Simulation summary

| crystal | space group | case | method | remark | log10 of the solubility in H atoms per host atom (100 °C) | log10 of the solubility in H atoms per host atom (400 °C) | log10 of the solubility in H atoms per host atom (800 °C) |
|---|---|---|---|---|---|---|---|
| HfB2 | P6/mmm | interstitial H, under 1 bar of H2, if no compound forms | r2SCAN+rVV10 on rescaled r2SCAN geometries | not checked against measurements | -27.2 | -16.7 | -11.8 |